At the HSE06//r2SCAN+rVV10 level, the reaction H(surface) + HF(g) → F(surface) + H2(g) on Si(111), with one H on each top Si atom, after replacing 5.2 H per nm² by F (1.15 nm² cell) (remark: r2SCAN+rVV10 missed its lab check on metals) shows a ΔE<sub>r</sub> averaged over coverage from 0 to this value of -0.79 eV and a mean differential reaction energy over the coverage step from 2.6 per nm² to this coverage of -0.77 eV.
At the r2SCAN+rVV10 level, the reaction O(surface) + 2 HCl(g) → 2 Cl(surface) + H2O(g) on initially bare monoclinic HfO<sub>2</sub> (-111) surface after exchanging 3.1 O nm⁻² for 2 Cl apiece (1.31 nm² cell) (remark: not checked against measurements) shows a ΔE<sub>r</sub> averaged over coverage from 0 to this value of -1.83 eV and a mean differential reaction energy over the coverage step from 1.5 per nm² to this coverage of -1.33 eV.
At the RPBE//r2SCAN+rVV10 level, the reaction 1/2 O2(g) → O(surface) on Cu(110) + 11.2 O/nm² (adsorbed on the bare surface) (0.72 nm² cell) (remark: r2SCAN+rVV10 missed its lab check; a rebuilt layer, which a real surface needn't reach; r2SCAN+rVV10's magnetism here may be an artefact) shows a ΔE<sub>r</sub> averaged over coverage from 0 to this value of -1.19 eV and a mean differential reaction energy over the coverage step from 8.4 per nm² to this coverage of -0.63 eV.
According to r2SCAN+rVV10, the reaction O(g) → O(surface) on Al(100) + 6.3 O/nm² (adsorbed on the bare surface) (1.27 nm² cell) (remark: this method missed its lab check; a rebuilt layer, which a real surface needn't reach) has a ΔE<sub>r</sub> averaged over coverage from 0 to this value of -7.65 eV.